According to PBEsol on rescaled r2SCAN geometries, cleavage fracture on a (111) plane decorated with Y_Ir substitutional defects in iridium (Ir) (Fm-3m, #225) (Y coverage 3.91 atoms nm⁻² or 1 per 4 primitive 1×1 cells, no net cell charge, cleavage through a 2.22 Å interlayer gap) (remark: not checked against measurements) has a change in the rigid work of separation per Y atom (from the pure crystal's) of -0.65 eV, a peak traction (in rigid separation, estimated at r2SCAN's peak opening) of 38.6 GPa and a relative change in the peak traction (from the pure crystal's, estimated at r2SCAN's peak opening) of -13.7 %.
At the DFT-r2SCAN level, a normal As-As bond close to the interface between Al<sub>2</sub>O<sub>3</sub> and the As-terminated In<sub>0.5</sub>Ga<sub>0.5</sub>As(001) surface (1.2 Å into the In0.5Ga0.5As from interface 1, the upper As-terminated (001) face of In0.5Ga0.5As against Al2O3, total charge 0, reaction: among the atoms of As-As + NH3, a step that breaks As-Al, O-Al and N-H and forms As-H) (remark: one path at one site in one model; a more direct path may be much lower; the reactants have a lower arrangement; not checked against measurements) shows a forward barrier of 1.15 eV.
According to G0W0@ωB97X-D3(BJ)//ωB97X-D3(BJ), gaseous SiHMe2 (name: hydridodimethylsilicon) (remark: not checked against measurements) has a binding energy of occupied level 1 (counted from the highest, with levels of like energy grouped) of 7.9 eV, a binding energy of occupied level 2 (counted from the highest, with levels of like energy grouped) of 11.4 eV, a binding energy of occupied level 3 (counted from the highest, with levels of like energy grouped) of 11.6 eV, a binding energy of occupied level 4 (counted from the highest, with levels of like energy grouped) of 11.8 eV, a binding energy of occupied level 5 (counted from the highest, with levels of like energy grouped) of 14.2 eV and a binding energy of occupied level 6 (counted from the highest, with levels of like energy grouped) of 14.6 eV.
According to HSE06 on r2SCAN+rVV10 geometries, Mg/Ta co-substituted Pca2₁ ZrO<sub>2</sub> (Mg on 3.12% of cation sites, Ta on 6.25% of cation sites) (zero stress, one Zr<sub>29</sub>Ta<sub>2</sub>MgO<sub>64</sub> SQS supercell, best unconstrained minimum-energy path found for switching 32 f.u.) (remark: not checked against measurements) has a switching barrier of 33.4 meV per formula unit.
According to LAK on r2SCAN geometries, an O atom (bonded to 1 In and 2 Ga; 3.41 Å from the defect) at interstitial H (charge -1; as H on metal; nearest metals Ga at 1.6 Å, In at 2.0 Å, In at 3.3 Å, Ga at 3.4 Å and Ga at 3.5 Å) in non-crystalline In-Ga oxide of metal composition In:Ga = 1:5 (remark: such values missed their lab check; a learned potential made the glass; usually not the lowest form at this charge) has a quadrupole coupling C_Q of ¹⁷O of 6.01 MHz.
At the DFT-r2SCAN level, an interstitial Ge atom in phosphosilicate glass with P/Si ratio 1/8 (q = 0 e, averaged over the simulation cells) (remark: the glass is a bond-switching model) shows a Bader charge of Ge (at the transition state of migration) of 1.25 e, a net spin moment (at the transition state of migration) of 0.0 μB, a distance from Ge to its nearest atom (at the transition state of migration) of 1.66 Å and a strain energy of the glass (at the transition state of migration) of 7.33 eV.
At the HISS level, a defect pair of C at the O position and K in an interstitial position in α-quartz silica (total spin moment of 2 μB in the +1 charge state and 1 μB in the 0 charge state, with a metastable structure in the +1 charge state) (remark: a lower electronic state was found; one vibration describes it poorly; such values missed their lab check) shows a Huang Rhys factor (charge +1, from the geometry of charge 0) of 84, an effective phonon energy (charge +1, along the +1/0 configuration coordinate) of 26 meV, a Huang Rhys factor (charge 0, from the geometry of charge +1) of 34, an effective phonon energy (charge 0, along the +1/0 configuration coordinate) of 35 meV and an emission width at 0 K (electron capture at charge +1) of 0.51 eV.
According to rev-vdW-DF2, the band of the wag of CH2 bonded to C and Ru (the lower in wavenumber of 2 such; one mode per cell) at the reacting site after the step Ru(dmbd)(CO)3 → Ru(dmbd)(CO)2* + CO* (dmbd = 2,3-dimethylbutadiene) on pristine Mo(110) slab (supercell cross-section 1.1 nm²) (remark: not checked against measurements; the product may have lower forms) has an infrared intensity (per cell, field normal to the surface) of 0.0 km/mol.
At the TASK level, interstitial H near the orthorhombic Hf<sub>0.5</sub>Zr<sub>0.5</sub>O<sub>2</sub>(100)/amorphous Al<sub>2</sub>O<sub>3</sub> interface (0.9 Å into the orthorhombic Hf0.5Zr0.5O2 from interface 2, bonded to 1 O at charge +1, bonded to 1 Al + 1 Hf + 1 Zr at charge -1) (remark: one site in one model; shallow levels aren't counted) shows a stable charge with the Fermi level at the VBM of orthorhombic Hf0.5Zr0.5O2 of 1 e and a stable charge with the Fermi level at the CBM of orthorhombic Hf0.5Zr0.5O2 of -1 e.
According to r2SCAN with semicore states, an O atom (bonded to 2 In, 1 Ga and 1 Zn at 1.87 to 2.23 Å) in amorphous indium gallium zinc oxide with an atomic ratio of In:Ga:Zn = 2:3:1 (pristine, quenched model 8) (remark: such values missed their lab check; a learned potential made the glass) has a quadrupole coupling C_Q of ¹⁷O of 2.83 MHz.
At the HSE06 on r2SCAN geometries level, an O atom (bonded to 2 Ga; 1.71 Å from the defect) at interstitial H (charge +1; as a hydroxyl; nearest metals Ga at 2.3 Å, Ga at 2.3 Å, Ga at 2.5 Å, Ga at 3.3 Å and Ga at 3.3 Å) in amorphous Ga-Zn oxide (Ga:Zn = 5:1) (remark: such values missed their lab check; a learned potential made the glass) shows a quadrupole coupling C_Q of ¹⁷O of -4.75 MHz.
According to DFT-HSE06, interstitial oxygen in amorphous indium gallium zinc oxide (In:Ga:Zn = 3:1:1) (site mean, E<sub>F</sub> set to the CBM, μ = ½E(O<sub>2</sub>)) (remark: a learned potential made the glass; not checked against measurements, and a related check on crystals missed) has a formation energy (charge -2) of -0.46 eV.
According to ωB97M-V//r2SCAN+rVV10, the reaction GaCl(g) → GaCl* (adsorption of a growth species) on H-covered AlN(000-1) surface (H adatoms at 0.75 per surface atom, 1.00 nm² cell) (remark: not checked against measurements) has an adsorption energy (negative if bound) of -1.41 eV.
At the TASK level, interstitial H near the interface of amorphous Al2O3 on amorphous Si3N4 (1.1 Å into the amorphous Si3N4 from interface 2, bonded to 1 O at charge +1, bonded to 1 Al + 1 Si at charge -1) (remark: one site in one model; a metastable level in HSE06; its depth differs with its charge; the same calculation in HSE06 missed its lab check) shows a transition level above valence band of amorphous Si3N4 (+1/0) of 1.58 eV.
According to r2SCAN on HSE06 geometries, a defect pair of N at the C position and Si on the C site in 4H-silicon carbide (4H polytype, charge 0, spin 1/2, on the hexagonal site of C and the quasi-cubic site of C, about Cs symmetry, nucleus: C with 4 Si at 1.88 to 1.89 Å, 5.26 Å from the atom with the most spin) (remark: this charge is never the stable one; in a test radical the isotropic part was over 25% off the all-electron value) has an isotropic ¹³C hyperfine coupling a of 18.3 MHz and an axial ¹³C hyperfine coupling b (A∥ = a + 2b) of 0.17 MHz.
According to CCSD(T)//ωB97X-D3(BJ), the gas-phase dissociation Sc(SMe)3 → Sc(SMe)2 + SMe (remark: not checked against measurements) has a bond dissociation energy at 0 K of 3.95 eV.